4H-silicon carbide in P63mc, no. 186, point defect Na_C, 4H phase, 1×10²⁰ cm⁻³ of off-center Na_C(h) in the +3 charge state, akin to a vacancy-interstitial complex, without electron-phonon scattering, orientationally averaged
functional: HSE06 (partly with r2SCAN force constants) + T-matrix and Boltzmann transport
remark: the same calculation in r2SCAN missed its lab check on dopants that give free carriers; from a small supercell, whose images affect the defect strongly
lattice thermal conductivity at 300 K with defect scattering from the mass difference only: 435 W m-1 K-1

hexagonal gallium nitride, point defect Zn_Ga, charge 0, spin 1/2, about Cs symmetry, nucleus: N with 3 Ga at 1.94 to 1.95 Å and 1 Zn at 2.15 Å, with the most spin
functional: r2SCAN on HSE06 geometries
remark: in a test radical the isotropic part was over 25% off the all-electron value
isotropic hyperfine parameter A_iso of ¹⁴N: 18.3 MHz
axial part b of the ¹⁴N hyperfine interaction (A∥ = a_iso + 2b): 13.1 MHz